Calculated properties

crystal; system; theory; remark; core-level W 4f7/2 binding energy (from the Fermi level, calibrated to one measured line) [eV]; core-level W 4f7/2 binding-energy shift (relative to the substrate's own line) [eV]
bare W(110) surface; "surface W atom (bonded to 10 W, and to F of the adsorbate; level with the adsorbate-free surface's top heavy atom) beside intact adsorbed hexafluoroacetylacetone (enol), 0.88 nm⁻² coverage"; RPBE ΔSCF on r²SCAN+rVV10 geometries; its lab check passed, but had no case like this; 31.25; -0.14